Simulation summary

## SbSiTe3 in R-3
vdW-DF-cx results
net spin moment: 0.00 μ_B/atom